Calculated properties

We ran collision-limit rate theory on PW6B95-D3(BJ)//ωB97X-D3(BJ) on the gas-phase insertion ScCp2Cl + SiCl2 → Sc(SiCl3)Cp2 (remark: the same calculation in ωB97M-V missed its lab check on rates; no saddle was found, and the real rate may be far lower; may be far slower at low pressure; the bond is only partly broken in the product) and found that its log10 of an upper bound on the rate constant in cm³ molecule⁻¹ s⁻¹ (100 °C, high-pressure limit) is -9.6, its log10 of an upper bound on the rate constant in cm³ molecule⁻¹ s⁻¹ (200 °C, high-pressure limit) is -9.5, its log10 of an upper bound on the rate constant in cm³ molecule⁻¹ s⁻¹ (300 °C, high-pressure limit) is -9.5 and its log10 of an upper bound on the rate constant in cm³ molecule⁻¹ s⁻¹ (400 °C, high-pressure limit) is -9.4.